First-principles data

Task: estimate the r²SCAN result for monoclinic CaNb3O8(001) (Cm).
Answer: surface energy 0.70 J/m²

Q: What does r2SCAN+rVV10 give for Cu2Sn2O5 (P42)?
A: The density is 6.93 g/cm³, the energy above competing phases is 162 meV/atom, the cohesive energy is 4.59 eV/atom and the states at Fermi level is 0.04 per eV per atom.

Task: estimate the r²SCAN result for trigonal Al2CrGe2Mo (P3_112).
Answer: volume 14.6 Å³ per atom

Task: estimate the r2SCAN+rVV10 result for triclinic Al2NbTe6V (P-1).
Answer: largest atomic moment 2.19 μB and lead of parallel spins over the best other order -55 meV per magnetic atom

Task: estimate the r²SCAN result for orthorhombic BeOsSi(001) (Pnma).
Answer: work function 4.15 eV

Q: What does r2SCAN+rVV10 give for MgRu2Se5 (C2/m)?
A: The energy of formation is -0.60 eV per atom.

Task: estimate the r2SCAN+DMFT at 600 K with a fixed double counting, paramagnetic result for rhombohedral MnO2Ru3Zr8 (R-3m) (double counting: fixed, bands: r2scan, kelvin: 600).
Answer: paramagnet's gap by DMFT 0.0 eV, mass enhancement by DMFT 1.19, electronic heat capacity coefficient γ by DMFT, per formula unit 26.4 mJ/(mol K²), lasting local moment by DMFT 0.91 μB and instantaneous local moment by DMFT 2.34 μB

Q: What does r2SCAN+D4 give for trigonal PoTe2 (P-3m1)?
A: The density is 7.17 g/cm³.

Q: What does r²SCAN give for WRuIr2Pt (P21/m)?
A: The volume is 14.5 Å³ per atom.

Task: estimate the r²SCAN result for the (100) surface of Mn2TiSi (Fm-3m).
Answer: surface energy 1.76 J/m²

Q: What does r²SCAN give for Zr2AgSi (P4/n)?
A: The density is 6.82 g/cm³, the energy above competing phases is 111 meV/atom, the cohesive energy is 5.24 eV/atom and the states at Fermi level is 0.62 per eV per atom.

Q: What does diffusion Monte Carlo on cohesion (with LDA's fixed nodes, against r2SCAN) give for monoclinic BaI6MgNa2 (P2_1)?
A: The correction by diffusion Monte Carlo to the cohesive energy is 0.06 eV per atom.

Task: estimate the r2SCAN+rVV10 result for tetragonal Cu3Ga2P4 (P-42m).
Answer: volume 17.2 Å³ per atom

Q: What does r2SCAN+U give for Mn2TiO6 (P21) (remark: not an altermagnet)?
A: The spin polarisation of a current along its best direction is 0.00 %, the largest altermagnetic splitting is 0.00 eV and the mean altermagnetic splitting is 0.000 eV.

Task: estimate the HSE result for tetragonal Al2GaO12V3 (I-4).
Answer: energy of formation -2.57 eV per atom

Q: What does r2SCAN+rVV10 give for monoclinic AlCu4P2 (Cm)?
A: The density is 5.49 g/cm³, the energy above competing phases is 35 meV/atom, the cohesive energy is 4.13 eV/atom and the states at Fermi level is 0.23 per eV per atom.

Q: What does AFQMC on cohesion (against r2SCAN) give for chalcopyrite BCuS2?
A: The correction by AFQMC to the cohesive energy is -0.02 eV per atom.

Q: What does r²SCAN give for Ti13Ga3B20 (Pmmm)?
A: The energy of formation is -0.97 eV per atom.

Q: What does r2SCAN+U, by a search for non-collinear orders give for rhombohedral MnNa2Nb2O5 (R3m)?
A: The net moment with spins free to turn is 0.00 μB per formula unit.

Task: estimate the r²SCAN result for trigonal AlNTi (P3m1).
Answer: energy of formation -1.25 eV per atom

Task: estimate the HSE result for orthorhombic Fe2MoO6 (Cmc2_1).
Answer: calculated least direct gap 3.66 eV, density 3.76 g/cm³ and energy above competing phases 57 meV/atom

Task: estimate the r²SCAN result for monoclinic Fe2MnV4 (C2/m).
Answer: energy of formation -0.05 eV per atom

Q: What does r2SCAN+rVV10 give for orthorhombic Cr4S5Se (Iba2)?
A: The net moment is 1.20 μB per atom.

Q: What does r²SCAN give for VZnC (P2/m)?
A: The volume is 10.8 Å³ per atom.